optB88-vdW//r2SCAN+rVV10 run on adsorbate-free (010) face of NiSi (Miller indices referred to the Pnma cell with b shortest), reaction Hf(NMe2)4 → Hf(NMe2)3* + NMe2* (Hf(NMe2)4 = tetrakis(dimethylamido)hafnium) at a full inhibitor layer of aniline (bound by aniline → C6H6N* + H*; 2.7 per nm²), lateral cell area: 1.13 nm² (remark: not checked against measurements; the slab has a lower form) finished: reaction energy (from the separated reactants to the adsorbed products) = 1.17 eV
rev-vdW-DF2//r2SCAN+rVV10 run on bare W(110), reaction HfI4 → HfI3* + I* at a full inhibitor layer of aniline (bound by aniline → C6H6N* + ½ H2; 2.7 per nm²), 1.48 nm² cell (remark: not checked against measurements) finished: reaction energy (from the separated reactants to the adsorbed products) = -1.31 eV